ωB97X-D3(BJ) run on gaseous InF3(NHMe2)⁺, doublet, in loosely held pieces, cation of: (dimethylamine)trifluoroindium finished: zero-point energy EZP = 2.632 eV
ωB97X-D3(BJ) run on gaseous GeCl3(Me-amd), name: trichloro(N,N'-dimethylacetamidinato)germane finished: zero-point energy EZP = 3.741 eV